| Compound | Space group | System | Functional | Remark | Result |
|---|---|---|---|---|---|
| GaB2As3 | P3m1 | F_i^{0} center, 36-atom host supercell | r2SCAN | - | largest displacement of a host atom 0.080 Å |
| La2Ni8AlGa | P-6m2 | - | PET-OMat-S (machine-learned potential) | - | second-order elastic constant C44 54.02 GPa; Γ-point frequency of the computational cell's topmost phonon branch 355.5 cm^-1; mixing energy relative to LaNi4Al and LaNi4Ga in the P-6m2 structure -0.064 meV/atom; ν_VRH 0.314; polycrystalline P-wave velocity 5.006 km s⁻¹; polycrystalline shear wave velocity 2.607 km s⁻¹ |
| NbReSi4 | C2/m | (100) surface, slab thickness = 15.8 Å | PBEsol | doubtful: it includes the strain energy of another functional's geometry | γ_surf 2.38 J/m² |
| NiAgCu2 | P21/m | (010) surface, 6.6 Å film | EAM (force field) | - | γ_surf 1.40 J/m² |
| Rb4AlGa3O8 | P-4m2 | - | PBE | - | calculated bandgap 2.88 eV |
| La2TeI2 | R-3m | nanosheet, 2L | PBE+D3(BJ) | - | density of states N(E) averaged over approximately EF ± 0.2 eV 0.496 states/eV per atom |
| GaAl2P2As | Imm2 | (010) surface, slab thickness = 7.8 Å | r2SCAN | - | calculated direct band gap 2.032 eV |
| Li2MgSnGe2 | R3m | (11-20) surface, slab thickness = 6.8 Å | PBE | - | mean NN distance 2.708 Å; geometric slab thickness excluding atomic radii 5.165 Å; shortest interatomic distance 2.641 Å |
| MgZnSe2 | P3m1 | (11-20) surface, slab thickness = 6.1 Å | PBEsol | - | E_vac − E_CBM 3.48 eV |
| hexagonal-diamond Ge | P63/mmc | Si substituting for Ge, 1 in 36 | SevenNet-l3i5+D3(BJ) (machine-learned potential) | - | substitution energy E_sub 0.02 eV |
| GeSi3O8 | Cmmm | Nb_Ge center, 1 out of 4 | PBE0+D3(BJ)-ATM | - | calculated ε(lowest unoccupied) − ε(highest occupied) 3.449 eV; net μ_spin per cell 1 μ_B; largest local spin magnetic moment μ_spin 0.476 μ_B |
| boron nitride | - | nanosheet | BLYP | - | E_vac − E_CBM 1.49 eV |